{"formula": "a 4-atom Mn cluster on bare TiN(100)", "case": "lowest heaped or upright form", "xc": "r2SCAN+rVV10", "smallest Mn-Mn separation within the cluster [Å]": 2.53, "shortest bond length to surface N [Å]": 1.94, "net Bader charge of the cluster [e]": 0.43, "net spin magnetisation of the cluster by Hirshfeld partitioning [μ_B]": 8.4, "cluster–support adhesion energy, E_adh (gas-phase cluster fixed in the adsorbed geometry as reference, positive for binding) [eV]": 5.68}
{"formula": "manganese cluster (n = 3) on a graphene support", "case": "lowest-energy 3D or upright configuration", "xc": "r2SCAN+rVV10", "smallest Mn-Mn separation within the cluster [Å]": 2.56, "shortest bond length to surface C [Å]": 2.36, "net Bader charge of the cluster [e]": 1.04, "net spin magnetisation of the cluster by Hirshfeld partitioning [μ_B]": 3.8, "cluster–support adhesion energy, E_adh (gas-phase cluster fixed in the adsorbed geometry as reference, positive for binding) [eV]": 1.65}